Calculated properties

DD-PBE0 on HSE06 geometries run on m-hafnium oxide, Ca(Hf)–S(O), charge +1, spin 1/2, on the O site with 3 Hf at a mean 2.08 Å, about C1 symmetry, nucleus: S with 1 O at 1.64 Å, 2 Hf at 2.50 to 2.60 Å and 1 Ca at 2.68 Å, part of the defect and with the most spin (remark: this charge is never the stable one; the sign means little, as η is near 1) finished: ³³S quadrupolar coupling constant C_Q = -48.1 MHz